DFT results

compound & space group & case & method & remark & result \\
\hline
O₃Sn₂Sr & Pcca & - & DD-r²SCANH with spin-orbit coupling & - & theoretical bandgap energy 3.6 eV \\
PbMg16Ti7O32 & C2 & - & r²SCANh & - & volume 11 A^3/atom \\
As₃Cd₄Cs & P4/mmm & - & an optimally tuned hybrid with spin-orbit coupling & - & theoretical bandgap energy 0.8 eV \\
Mg₈O₃₂RhSc₁₅ & R3̄m & - & r²SCAN0 & - & net magnetic moment μ 0.0 μ_B/atom \\
Pt3VC32S16F48 & P-1 & - & r²SCAN+D4 & - & volume 14 A^3/atom \\
BeSO4 & I-4 & (100) surface & r²SCAN & - & γ_surf 0.6 J m⁻² \\
Ba7VW8O32 & P1 & - & r²SCAN & the magnetic order is undecided & site magnetic moment (max.) 2.20 μB; magnetization 0.04 T; energy gain of the FM state over the most stable alternative spin configuration 0.0 meV per magnetic atom \\
AlN₃SiSr & P2₁ & - & HSE06 with spin-orbit coupling where it matters, over all directions & - & average electron effective mass 0.78 m0 \\